Formula & Space group & System & Theory & Remark & Result \\
\hline
Y$_{6}$Bi$_{2}$SbO$_{6}$ & Fmmm & - & DFT-PBEsol & doubtful: it relaxed to a cell whose proportions differ from the given one's by over 8% & density of states within about 0.4 eV of the Fermi level 0.140 states/eV per atom; energy of mixing from Y2BiO2 and Y2SbO2 in the I4/mmm structure 0.427 meV/atom \\
Nb3Ir & Pm-3n & Ga substituting for Ir, 6.25% Ga & MS-B86bl & - & density of states within about 0.4 eV of the Fermi level 0.713 states/eV per atom \\
IrCo7 & Fm-3m & Ni substituting for Co (next to 12 Co), 1 in 28 & TM & - & density of states within about 0.4 eV of the Fermi level 1.145 states/eV per atom; spin polarisation near the Fermi level -52.77 %; net spin moment of the cell 49.02 μB; largest spin moment on one atom 1.870 μB \\
Au4In3Sb3 & P3m1 & neutral Au vacancy (site 4 of 4), 30-atom cell & vdW-DF & - & density of states within about 0.4 eV of the Fermi level 0.380 states/eV per atom \\
A15 Cr & - & substitutional titanium ($\mathrm{Ti_{Cr}}$) (14-fold site), 1 in every 32 substituted & rev-vdW-DF2 & - & density of states within about 0.4 eV of the Fermi level 0.848 states/eV per atom \\
Ti2Ga & I4/mmm & Sn substituting for Ga, 1 in 9 & DFT-r2SCAN & - & density of states within about 0.4 eV of the Fermi level 0.714 states/eV per atom \\
Mg$_{3}$Y$_{3}$Au$_{2}$Ga & P$\bar{6}$2m & neutral missing yttrium atom ($\mathrm{V_{Y}}$), 27-atom host supercell & mBEEF & - & density of states within about 0.4 eV of the Fermi level 0.651 states/eV per atom \\
ordered BaTa$_{0.5}$Nb$_{0.5}$O$_{3}$ & Fm$\bar{3}$m & - & optB88-vdW & doubtful & density of states within about 0.4 eV of the Fermi level 0.315 states/eV per atom \\
La$_{3}$Ni$_{8}$Au & Cm & neutral missing lanthanum atom ($\mathrm{V_{La}}$) (next to 3 Au, 1 La and 12 Ni), 36-atom host supercell & r2SCAN+SOC & doubtful: a label or description may not fit the structure that was computed & density of states within about 0.4 eV of the Fermi level 0.800 states/eV per atom \\
Rh2Ni2AsP & P4mm & Co substituting for As, 1 in 4 & AM05 & - & density of states within about 0.4 eV of the Fermi level 0.606 states/eV per atom; spin polarisation near the Fermi level -31.73 %; net spin moment of the cell 4.171 μB; largest spin moment on one atom 2.155 μB \\
ZrPd$_{2}$Si$_{2}$ & Cmc2$_{1}$ & neutral missing zirconium atom ($\mathrm{V_{Zr}}$), 30-atom host supercell & optB88-vdW & - & density of states within about 0.4 eV of the Fermi level 0.443 states/eV per atom \\
Ca$_{2}$AgCu$_{4}$As$_{3}$ & P$\bar{4}$m2 & - & DFT-r2SCAN & - & density of states within about 0.4 eV of the Fermi level 0.284 states/eV per atom \\
ZrNb$_{4}$VN$_{6}$ & R3 & neutral niobium antisite on the zirconium site ($\mathrm{Nb_{Zr}}$), 48-atom host supercell & r2SCAN+SOC & - & density of states within about 0.4 eV of the Fermi level 0.302 states/eV per atom \\
Sc5AsTe5 & C2/m & - & DFT-r2SCAN & - & density of states within about 0.4 eV of the Fermi level 0.389 states/eV per atom \\
HgCrF$_{6}$ & R$\bar{3}$ & mercury-site cadmium ($\mathrm{Cd_{Hg}}$), 1 in every 4 substituted & DFT-PBEsol & - & density of states within about 0.4 eV of the Fermi level 0.491 states/eV per atom; spin polarisation near the Fermi level 100 %; net spin moment of the cell 8 μB; largest spin moment on one atom 1.697 μB \\
LaYGaAl & F-43m & - & r2SCAN+SOC & - & density of states within about 0.4 eV of the Fermi level 0.432 states/eV per atom \\